DFT results

| Compound | Space group | System | Theory | Result |
|---|---|---|---|---|
| Na3BrI2 | Imm2 | - | PET-OMat-S (machine-learned potential) | formation energy -1.43 eV per atom |
| Nb-Mo compound Nb₂Mo₅ | I4/mmm, no. 139 | [110] axis strained by +1.6%, remaining dimensions unchanged | r2SCAN | density of states within about 0.2 eV of the Fermi level 0.511 states/eV per atom; energy relative to the unstrained cell 4.621 meV/atom; uniaxial stress, positive in tension 5.551 GPa |
| W2Pt4Ni3 | C2/m | - | r2SCAN | volume 13.7 Å³ per atom |
| dititanium oxide (Ti₂O) | P4₂/mnm, no. 136 | lattice fixed to that of Zr₂O | PBEsol | elastic constant C33 68.43 GPa; elastic constant C44 31.64 GPa; Poisson's ratio (Hill average) 0.154; longitudinal speed of sound in a polycrystal 4.320 km/s; transverse speed of sound in a polycrystal 2.762 km/s; elastic Debye temperature 361.7 K |